Calculated properties

α-cristobalite SiO2(101) with 4.9 single silanols per nm², band of the rock of CH3 bonded to Si (the highest in wavenumber of 3 such; 3 modes per cell) at the reacting site after the step Hf-O-H* + SiMe3(NMe2) → Hf-O-SiMe3* + HNMe2 (earlier: HfCl4 binds at O-H and loses Cl as HCl, then H2O replaces the grafted group's Cl with OH, releasing HCl (three times)), 1.6 nm² cell | DFT (PBEsol) (remark: such values missed their lab check in r2SCAN+rVV10; another conformer than in r2SCAN+rVV10; the product may have lower forms) | harmonic wavenumber (intensity-weighted mean) 828 cm-1